DFT results

* amorphous HfO2 with 6.7 OH per 100 Å² of surface, reaction CoCp2 → Co(C5H5)* + C5H5* (CoCp2 = bis(cyclopentadienyl)cobalt), 1.19 nm² periodic slab model: HSE06-D3(BJ)//r2SCAN+rVV10 (remark: r2SCAN+rVV10 missed its lab check on barriers; a lower path may exist; a spin crossing wasn't calculated; a structure isn't fully relaxed; its electronic state is in doubt; one patch of a glass that a learned potential made; the path was followed in a higher electronic state; the saddle covers only part of the step) barrier height measured from the adsorbed state 1.32 eV, transition-state energy referenced to the reactants at infinite separation 0.05 eV
* TiN(111), with a full layer of O in the places of the next N, and H on one O in three, reaction C5H13O2Si* + H2O → C5H14O3Si + H* at a full inhibitor layer of trimethoxy(propyl)silane (bound by Si(nPr)(OMe)3 + H* → SiC5H13O2* + CH4O; 1.8 per nm²), 1.62 nm² cell: optB88-vdW//r2SCAN+rVV10 (remark: r2SCAN+rVV10 missed its lab check on layers' densities and losses; other bonds change too) barrier height measured from the adsorbed state 2.56 eV, transition-state energy referenced to the reactants at infinite separation 1.85 eV, energy of the adsorbed products relative to the separated reactants -0.12 eV, ΔE_rxn (separated reactants → separated products) 1.47 eV, desorption energy of the gaseous by-product 1.59 eV
* hydroxylated α-cristobalite SiO2(101) (4.9 single silanols/nm²), reaction O-H* + HfCp(NMe2)3 → O-Hf(C5H5)(NMe2)2* + HNMe2 (HfCp(NMe2)3 = (cyclopentadienyl)tris(dimethylamido)hafnium), 1.63 nm² periodic slab model: r2SCAN+rVV10 (remark: this method missed its lab check on barriers; a lower path may exist) barrier height measured from the adsorbed state 0.11 eV, transition-state energy referenced to the reactants at infinite separation -1.04 eV